DFT results

YTaSe6 [Pm] was studied in r2SCAN, where its density of states within about 0.2 eV of the Fermi level equals 0.212 states/eV per atom. Within PBEsol, the (11-20) surface of Zr2CN [R-3m] (4.9 Å film) is found to have a density of states within about 0.2 eV of the Fermi level of 0.443 states/eV per atom. A (10-10)-oriented slab of PdTe2 (about 11 Å thick) was studied in PBEsol (remark: doubtful), where its density of states within about 0.2 eV of the Fermi level equals 0.330 states/eV per atom. Within r2SCAN, Ti4HfN5 [I4/m, #87] is found to have a density of states within about 0.2 eV of the Fermi level of 0.422 states/eV per atom. PdSe2(001) surface [Pa-3, #205] (15.8 Å film) was studied in r2SCAN, where its density of states within about 0.2 eV of the Fermi level equals 0.484 states/eV per atom. Within PBEsol, a (100)-oriented slab of WGeSi (about 8 Å thick, with Ti for the outermost Ge) is found to have a density of states within about 0.2 eV of the Fermi level of 0.575 states/eV per atom. Ag5Li2(100) surface [C2/m, #12] (4.9 Å film) was studied in PBE, where its density of states within about 0.2 eV of the Fermi level equals 0.274 states/eV per atom. Within PW91, Nb2AsP(100) surface [Imm2, #44] (5.0 Å film) is found to have a density of states within about 0.2 eV of the Fermi level of 0.792 states/eV per atom. K(001) surface [Im-3m, #229] (15.6 Å film) was studied in LDA (remark: doubtful: the k-mesh, or the interpolation on it, may be too coarse), where its density of states within about 0.2 eV of the Fermi level equals 0.950 states/eV per atom. CuCdGe [Ima2, #46] was studied in PBE, where its density of states within about 0.2 eV of the Fermi level equals 0.318 states/eV per atom. L12 MnNi3(111) surface (8.1 Å film) was studied in PBE, where its density of states within about 0.2 eV of the Fermi level equals 1.150 states/eV per atom, its spin polarisation near the Fermi level equals -12.86 % and its largest spin moment on one atom equals 3.487 μB. Within PBE, the (111) surface of Au3Zn [Pm-3m] (7.0 Å film) (remark: doubtful: the k-mesh, or the interpolation on it, may be too coarse) is found to have a density of states within about 0.2 eV of the Fermi level of 0.334 states/eV per atom. The (100) surface of Hg2In [I4/mmm] (7.3 Å film) was studied in PBEsol, where its density of states within about 0.2 eV of the Fermi level equals 0.488 states/eV per atom. Within r2SCAN, a (0001)-oriented slab of Al (about 7 Å thick, with In for the outermost Al) (remark: doubtful) is found to have a density of states within about 0.2 eV of the Fermi level of 0.399 states/eV per atom. MoWGeSi3(010) surface [Amm2, #38] (4.6 Å film) was studied in PBEsol, where its density of states within about 0.2 eV of the Fermi level equals 0.704 states/eV per atom. Within PBE, NbSiC2(10-10) surface [P63mc, #186] (11.0 Å film) is found to have a density of states within about 0.2 eV of the Fermi level of 0.322 states/eV per atom. Zn3Li(0001) surface [P63/mmc, #194] (8.6 Å film) was studied in r²SCAN+D4, where its density of states within about 0.2 eV of the Fermi level equals 0.272 states/eV per atom. BiSb3 [R3m] was studied in PBE (remark: doubtful), where its density of states within about 0.2 eV of the Fermi level equals 0.057 states/eV per atom. Ni4WTi(100) surface [C2/m, #12] (7.7 Å film) was studied in revPBE, where its density of states within about 0.2 eV of the Fermi level equals 1.081 states/eV per atom. Within PBEsol, NdB6(110) surface [Pm-3m, #221] (5.8 Å film) (remark: doubtful) is found to have a density of states within about 0.2 eV of the Fermi level of 0.823 states/eV per atom. Within PBE, the (001) surface of rock-salt TaC [Fm-3m] (9.0 Å film) is found to have a density of states within about 0.2 eV of the Fermi level of 0.307 states/eV per atom. Bi2Ca(001) surface [Cmcm, #63] (9.0 Å film) was studied in rSCAN, where its density of states within about 0.2 eV of the Fermi level equals 0.395 states/eV per atom. rock salt BiY(001) surface (9.5 Å film) was studied in revPBE, where its density of states within about 0.2 eV of the Fermi level equals 0.141 states/eV per atom. Within PBE, a (10-10)-oriented slab of HfSi (about 13 Å thick, with Al for the outermost Si) is found to have a density of states within about 0.2 eV of the Fermi level of 0.487 states/eV per atom. Within PBE, face-centered cubic Ni(110) surface (7.3 Å film) is found to have a density of states within about 0.2 eV of the Fermi level of 1.742 states/eV per atom, a spin polarisation near the Fermi level of -82.74 % and a largest spin moment on one atom of 0.800 μB. The (100) surface of LaAuAl3 [I4mm] (4.4 Å film) was studied in PBE, where its density of states within about 0.2 eV of the Fermi level equals 0.597 states/eV per atom. The (11-20) surface of TaWN2 [P3m1] (9.1 Å film) was studied in r2SCAN, where its density of states within about 0.2 eV of the Fermi level equals 0.393 states/eV per atom. AlAuLaMg(110) surface [F-43m, #216] (12.7 Å film) was studied in PBE, where its density of states within about 0.2 eV of the Fermi level equals 0.583 states/eV per atom. Within PBE, the (010) surface of WMo [Cmmm] (9.0 Å film) (remark: doubtful) is found to have a density of states within about 0.2 eV of the Fermi level of 0.948 states/eV per atom. A (11-20)-oriented slab of VB2 (about 8 Å thick) was studied in LDA, where its density of states within about 0.2 eV of the Fermi level equals 0.363 states/eV per atom. Within PBEsol, β-Sn(110) surface [I41/amd, #141] (6.2 Å film) is found to have a density of states within about 0.2 eV of the Fermi level of 0.944 states/eV per atom. Within r2SCAN, Si2CGe [P3m1, #156] is found to have a density of states within about 0.2 eV of the Fermi level of 0.175 states/eV per atom.